First-principles data

| formula | symmetry | system | method | remark | result |
|---|---|---|---|---|---|
| diamond cubic Si | Fd-3m | Ge on Si's site next to interstitial N, charge -1, atom: Si with 1 N at 1.64 Å, 2 Si at 2.31 to 2.32 Å and 1 Ge at 2.38 Å, 1.6 Å from the defect | PBEsol ΔSCF on r²SCAN geometries | such values missed their lab check; one k-point can split like atoms by about 0.3 eV; the frozen core may make Si's shifts 10 to 20% too large | core-level Si 2p binding-energy shift (relative to the perfect crystal) -0.59 eV |
| a-GaZnO (Ga:Zn = 2:1) | - | O atom (bonded to 2 Ga and 2 Zn; 3.51 Å from the defect) at an O vacancy holding one H (charge -1; as H on metal; the missing O was bonded to 2 Ga and 2 Zn; nearest metals Ga at 1.1 Å, Ga at 1.7 Å, Zn at 2.5 Å, Ga at 3.2 Å and Zn at 3.4 Å) | HSE06 on r²SCAN geometries | such values missed their lab check; a learned potential made the glass; metals trap two of the electrons, and in HSE06 such forms are almost never as stable as charge +1; includes a lasting rearrangement of the glass; the sign means little, as η is near 1 | quadrupole coupling C_Q of ¹⁷O -2.51 MHz |
| the reactant complex of the gas-phase protolysis Ni(acac)2 + HCl → Ni(acac)Cl + Hacac | - | triplet; Hacac: acetylacetone (enol), acac: acetylacetonate | ωB97X-D3(BJ) | - | H-O distance (bond that the reaction forms) 1.74 Å; H-O Mayer bond order (bond that the reaction forms) 0.07 |
| clean Ir(111) | - | Si atom (in Cl3Si; bonded to 3 Cl, and to Ir of the surface) of reacted SiCl4 (split into Cl3Si (on Ir) and Cl (on Ir)), surface concentration Γ = 0.98 nm⁻² | r²SCAN ΔSCF on r²SCAN+rVV10 geometries | not checked against measurements; other products may be lower | core-level Si 2p3/2 binding-energy shift (relative to Si bonded to 4 Cl in gaseous SiCl4, after adding the adsorbate-free surface's work function) -3.27 eV; initial-state part of the Si 2p3/2 shift (relative to Si bonded to 4 Cl in gaseous SiCl4, after adding the adsorbate-free surface's work function) -0.62 eV; final-state (screening) part of the Si 2p3/2 shift (relative to Si bonded to 4 Cl in gaseous SiCl4, after adding the adsorbate-free surface's work function) -2.65 eV |
| the aqueous cleavage of the Si-N bond of Si(NHSiH3)2F-NHSiH3 (a cluster model of silicon nitride) by H2SO4 | - | 3 further explicit waters, etchant at 1 mol/L, its parts already together, associative path | LC-ωPBE-D3(BJ)/SMD//B3LYP-D4 | this method missed its lab check; another path, with a much lower barrier, may be taken instead; ωB97M-V's Si-N barriers are far below those from measured etch rates | Gibbs energy barrier at 25 °C (largest rise from the reactants or any minimum reached first) 27.9 kJ/mol; log10 of the Eyring rate per bond in s⁻¹ (25 °C, 1 mol/L of preassociated etchant) 7.9 |
| bare rutile TiO2(110) | - | reaction Ti* + NbF5(g) → [1 Nb in Ti's place, with 1 F adsorbed]* + TiF4(g) at a top Ti atom (originally bonded to 5 O), 1.15 nm² cell | rev-vdW-DF2//r²SCAN+rVV10 | not checked against measurements; sensitive to the slab's thickness | reaction energy of the conversion -0.88 eV |
| the gas-phase dissociative ionization e⁻ + Al(NCO)3 → Al(NCO)2 + NCO⁺ + 2 e⁻ | - | - | CCSD(T)//ωB97X-D3(BJ) | not checked against measurements | thermochemical threshold energy at 0 K 17.03 eV |
| α-quartz SiO2 | P3221 | Mg on Si's site next to interstitial H, charge -1, atom: O with 1 Si at 1.56 Å and 1 Mg at 1.84 Å, 1.8 Å from the defect | HSE06 ΔSCF on r²SCAN geometries | such values missed their lab check | core-level O 1s binding-energy shift (relative to the perfect crystal) -3.29 eV |